When Pb2HfZrO6 (P4/mmm) is calculated with r²SCAN, the theoretical Eg^dir is 2.823 eV. We ran GGA-PBE on Rb2CaSnBr6 (P4/mmm, tetragonal) (keeping the Rb2PbSnBr6 lattice) and found that its theoretical Eg^dir is 1.511 eV.